{"compound": "Co3Ga2In2", "space_group": "R-3m", "method": "PET-OMat-S (machine-learned potential)", "atomic volume [Å³/atom]": 15.3}